Simulation summary

According to r²SCAN, β-Al$_3$Dy has a Fermi-level density of states of 0.27 per eV per atom.

At the r²SCAN level, In$_2$Mg$_2$LaCa$_2$ in R$\bar{3}$m, rhombohedral shows a Fermi-level density of states of 0.43 per eV per atom.

At the r²SCAN level, AuCa$_6$Sr$_2$ in Fm$\bar{3}$m, cubic shows a Fermi-level density of states of 0.86 per eV per atom.

At the r²SCAN level, Al$_2$Pt$_4$HfSc in P$\bar{6}$m2, hexagonal shows a Fermi-level density of states of 0.55 per eV per atom.

According to r²SCAN, AgPdCaBa in R3m, rhombohedral has a Fermi-level density of states of 0.45 per eV per atom.

According to r²SCAN, La2Rh5Zn12 in R-3m has a Fermi-level density of states of 0.45 per eV per atom.

According to r²SCAN, Sn$_3$Rh$_2$Zr$_3$ in P$\bar{6}$2m, hexagonal has a Fermi-level density of states of 0.58 per eV per atom.

According to r²SCAN, RhK$_2$N$_2$ in P$\bar{3}$m1, trigonal has a Fermi-level density of states of 0.20 per eV per atom.

At the r2SCAN+rVV10 level, Bi$_6$PtNi in C2/m, monoclinic shows a Fermi-level density of states of 0.55 per eV per atom.

According to r²SCAN, CaMg2Pt in Cmcm has a Fermi-level density of states of 0.55 per eV per atom.

According to r²SCAN, Ir$_3$Y$_4$ in R$\bar{3}$m, rhombohedral has a Fermi-level density of states of 0.45 per eV per atom.

At the r2SCAN+rVV10 level, ordered Ba$_{0.5}$Sr$_{0.5}$Cu in P6$_3$mc, hexagonal shows a Fermi-level density of states of 0.46 per eV per atom.